{"compound": "Sr3Al2Bi4", "space_group": "C2/c, no. 15", "method": "r2SCAN+rVV10", "elastic tensor component C46 [GPa]": -0.4}
{"compound": "Cu3Zn3Te2O12", "space_group": "I213, no. 199", "method": "HSE", "calculated electronic band gap [eV]": 2.9}
{"compound": "C9H8Cl2O", "space_group": "P21/c", "method": "r2SCAN+rVV10", "formation energy per atom [eV atom⁻¹]": -0.2}
{"compound": "NaPuVCl6", "space_group": "P-31c, no. 163", "method": "r2SCAN+U+rVV10", "average volume per atom [A^3/atom]": 26}
{"compound": "LaSc2Au3", "space_group": "P4/mmm", "method": "r²SCAN", "Au 5d orbital occupancy per atom": 9.6, "occupied Au 5d band center relative to the Fermi level [eV]": -5.13}
{"compound": "LaPdAu", "space_group": "Cmcm, no. 63", "method": "r²SCAN", "average volume per atom [A^3/atom]": 23}
{"compound": "PuBrF2", "space_group": "Cmcm, no. 63", "method": "r²SCAN", "effective hole mass along the crystallographic c axis [m_e]": 21, "b-axis hole mass mh,b [m_e]": 30}
{"compound": "NbRhZn", "space_group": "P-62m, no. 189", "method": "r²SCAN", "absolute value of eQV_zz/h at the zinc nucleus [MHz]": 9.64, "frequency of the uppermost Zn NQR line [MHz]": 2.84}
{"compound": "CoPd2", "space_group": "C2/m, no. 12", "method": "r²SCAN", "orbital-resolved DOS at EF for Co 3d (eV⁻¹ per Co atom)": 0.91, "orbital-resolved DOS at EF for Pd 4d (eV⁻¹ per Pd atom)": 0.45}
{"compound": "ordered Mg1.75Zn0.25In3", "space_group": "P-1, no. 2", "method": "r²SCAN", "formation energy per atom [eV atom⁻¹]": -0.1}
{"compound": "YMgGe", "space_group": "I4/mmm", "method": "r²SCAN", "formation energy per atom [eV atom⁻¹]": -0.8}
{"compound": "TcCl3", "space_group": "R-3m, no. 166", "method": "r2SCAN+rVV10", "elastic tensor component C11 [GPa]": 38.5, "elastic tensor component C12 [GPa]": 18.6, "elastic tensor component C13 [GPa]": 11.7, "elastic tensor component C33 [GPa]": 11.7, "elastic tensor component C44 [GPa]": 11.4, "elastic tensor component C14 [GPa]": -4.1}
{"compound": "EuBr2·H2O", "space_group": "Pnma, no. 62", "method": "r2SCAN shifted to the HSE06 gap", "n (E ∥ a, λ = 589 nm)": 1.81, "index of refraction along b at a wavelength of 589 nm": 1.84, "refractive index along the c axis at 589 nm": 1.83}
{"compound": "YPdAl4", "space_group": "Cmcm, no. 63", "method": "r²SCAN", "calculated electronic band gap [eV]": 0.0}
{"compound": "La8IrAl2", "space_group": "C2/m", "method": "r²SCAN", "orbital-resolved DOS at EF for La 5d (eV⁻¹ per La atom)": 0.90, "orbital-resolved DOS at EF for La 4f (eV⁻¹ per La atom)": 0.11, "orbital-resolved DOS at EF for Ir 5d (eV⁻¹ per Ir atom)": 0.31, "orbital-resolved DOS at EF for Al 3p (eV⁻¹ per Al atom)": 0.21}
{"compound": "CsGeH3", "space_group": "Pnma", "method": "r²SCAN", "H 1s orbital occupancy per atom": 1.1, "centre of gravity of the occupied H 1s states with respect to the top of the valence band [eV]": -3.96}
{"compound": "CdFeTeO6", "space_group": "P42nm", "method": "r2SCAN+U", "average volume per atom [A^3/atom]": 12}
{"compound": "BaFe2AsP", "space_group": "I4mm, no. 107", "method": "HSE", "calculated electronic band gap [eV]": 0.2}
{"compound": "Ba6Ir2Au", "space_group": "P-31m", "method": "r²SCAN", "hyperbolic window width [eV]": 0.00, "mean imaginary part of the interband dielectric function from 800 to 2500 nm": 14}
{"compound": "Mg2SnO4", "space_group": "Pbam, no. 55", "method": "r²SCAN", "energy offset between the first and second valence bands [eV]": 0.15}
{"compound": "titanite-type CaSi2O5", "method": "r2SCAN shifted to the HSE06 gap", "photon energy at which the direct absorption coefficient reaches 1 μm⁻¹ [eV]": 7.49, "calculated absorption edge offset above Eg [eV]": 0.54, "photon energy at which the direct absorption coefficient reaches 10 μm⁻¹ [eV]": 8.44, "direct absorption coefficient at 589 nm [per μm]": 0.00, "ideal solar cell efficiency for a 0.5 μm thick absorber with direct absorption only [%]": 0.0}
{"compound": "Y3CuSnS7", "space_group": "P63", "method": "r²SCAN", "energy offset between the first and second valence bands [eV]": 0.00}
{"compound": "ordered Ba0.5Ca0.5ZrO3", "space_group": "Imm2, no. 44", "method": "r²SCAN", "energy above hull (E_hull) [meV per atom]": 44, "cohesive energy of the solid [eV atom⁻¹]": 6.81, "ρ [g/cc]": 5.42}
{"compound": "BaIn2UBr8", "space_group": "P2/m, no. 10", "method": "r2SCAN+U shifted to the HSE06 gap", "refractive index at 32° from [001] at a wavelength of 589 nm": 1.93, "index of refraction along b at a wavelength of 589 nm": 1.97, "589 nm refractive index along an indicatrix axis inclined at 36° to a": 2.11}